Computed values

Calculations on HZO (HfZrO$_4$) (space group Pc) (+1.6% uniaxial strain along [010]) with GGA-PBE yield an average volume per atom of 12 Å³/atom.